Formula  Symmetry  Case  Functional  Remark  Total magnetic moment per atom [μB per atom]  observed
Ni4Au3  I4/mmm  (100) slab, thickness t = 4.1 Å  PBEsol+SOC  -  0.42  -
PuCl3  P63/m  (0001) slab, thickness t = 4.2 Å  MVS  -  1.25  -
MgSc2Mn  P4/mmm  (110) slab, thickness t = 6.7 Å  DFT-HSE06  -  0.63  -
Fe2Co  Fmmm  -  DFT-r2SCAN  -  2.38  -
TaV2Mn3  P4/mmm  (110) slab, thickness t = 8.2 Å  DFT-r2SCAN  doubtful  0.40  -
L12-ordered Fe3Pt  -  -  N12  -  2.08  saturation moment per atom 2.24 μB (Cu3Au type, 0 K, ordered state)
AlVO3  C2/m  -  DFT-HSE06  -  0.40  -
PdNi4  C2/m  (100) slab, thickness t = 7.2 Å  PBEsol+SOC  -  0.60  -
AgSnMnTe3  -  (001) slab, thickness t ≈ 9 Å (ordered-cell indices), Se substitution at the outermost Te sites  WC  -  0.67  -
RuRhCo  I4mm  -  DFT-HSE06  doubtful  1.15  -
Hf2ZrV2Se10  C2/m  2D slab, layer number N = 1  r2SCAN+D3(BJ)  -  0.16  -
Ru3Rh3Co  R3m  -  DFT-r2SCAN  -  0.37  -